Crystal & System & Functional & Remark & Result \\
\hline
theta-Al$_{2}$O$_{3}$ & F atom occupying an O lattice site paired with a F atom occupying an O lattice site, defect charge +1, S = 1/2, O positions (3 × Al, d$_{avg}$ = 1.83 Å) and (3 × Al, d$_{avg}$ = 1.79 Å), ~C1 point symmetry & PBEsol on HSE06 geometries & this charge is never the stable one & N↑ − N↓ summed over all Al atoms 0.57 electrons; N↑ − N↓ summed over all F atoms 0.17 electrons; N↑ − N↓ summed over all O atoms 0.26 electrons \\
AlN & Hf atom occupying an Al lattice site paired with a Sc atom occupying an Al lattice site, spin-1/2 center with charge 0 and roughly C1 symmetry & PBEsol on HSE06 geometries & - & N↑ − N↓ summed over all Al atoms 0.19 electrons; N↑ − N↓ summed over all Hf atoms 0.25 electrons; N↑ − N↓ summed over all N atoms 0.28 electrons; N↑ − N↓ summed over all Sc atoms 0.29 electrons \\